HSE06 on r2SCAN geometries run on reduced-density amorphous InGaZnO4 (ρ = 5.24 g cm⁻³), O atom (bonded to 1 In, 1 Ga and 1 Zn; 3.65 Å from the defect) at interstitial H (charge +1; as a hydroxyl; nearest metals Ga at 2.3 Å, Zn at 2.6 Å, In at 2.6 Å, Zn at 3.1 Å and Zn at 3.4 Å) (remark: such values missed their lab check; a learned potential made the glass) finished: ¹⁷O C_Q = 5.37 MHz